First-principles data

According to r2SCAN molecular dynamics, the recoil ejection of Si(OH) from the surface of α-cristobalite SiO2(101) with 4.9 single silanols per nm² (kick along the outward normal to the group Si(OH) as a whole, which has 3 Si-O bonds to the surface and whose Si lies 1.59 Å below the highest atom, 1.63 nm² cell at 0 K, one trajectory after a recoil of 25.19 eV) has a rise of the Si(OH) (at 58.25 fs) of 3.53 Å, a rise of the Si(OH) (at 71.58 fs) of 4.02 Å and a rise of the Si(OH) (at 86.33 fs) of 4.51 Å.